formula  space group  case  theory  remark  substitution energy [eV]
Ga4AlP2As3  Imm2  Bi substituting for As (site 2 of 3), 1 in 15  r2SCAN  -  1.66
Cd2Hg2SeTe3  P-4m2  Ag substituting for Hg, 1 in 8  r2SCAN  -  0.54
monoclinic GeGa4Se7  Pc, No. 7  As replacing Se (site 2 of 7), 1 in 28  r2SCAN  -  1.67
orthorhombic Hf6In5Sb  Cmmm, No. 65  Tl replacing In (site 2 of 3), 1 in 15  r2SCAN  -  0.63
monoclinic ScAgP2O7  C2, No. 5  Si replacing P, 1 in 6  AM05  doubtful: it includes the strain energy of another functional's geometry  -0.06
magnesium metasilicate post-perovskite  -  C replacing O (site 2 of 2), 1 in 36  WC  doubtful: it includes the strain energy of another functional's geometry  8.27
YZr3Al8  P3m1  V substituting for Zr (next to 12 Al, 3 Y and 1 Zr), 1 in 9  r2SCAN  -  1.28
Mg3Co4Si4  I-43m  Cd substituting for Mg, 1 in 12  HSE06  -  0.81
tetragonal Zr5Ru  P4/mmm, No. 123  Y replacing Zr (site 3 of 3), 1 in 20  optB86b-vdW  doubtful: it includes the strain energy of another functional's geometry  0.49
monoclinic Ba11Sr3  C2/m, No. 12  La replacing Sr (12-fold site), 1 in 6  PBEsol  -  0.60
TaMoN  P4/nmm  Cr substituting for Mo, 1 in 8  r2SCAN  -  0.36
orthorhombic CdHgOSe  Pca2_1, No. 29  Au replacing Hg, 1 in 8  r2SCAN  doubtful: it includes the strain energy of another functional's geometry  1.20
fluorite calcium fluoride  -  Nb replacing Ca, 1 in 8  WC  doubtful: it includes the strain energy of another functional's geometry  7.50
Sc5Ga3  C2/m  Ge substituting for Ga (site 2 of 2), 1 in 12  PBEsol  -  -0.92
Ti3GaCN  P-3m1  Sn substituting for Ga, 1 in 8  HSE06  -  0.25
orthorhombic CaAl2Te4  Cccm, No. 66  Ge replacing Al, 1 in 12  r2SCAN+SOC  doubtful: it includes the strain energy of another functional's geometry  1.82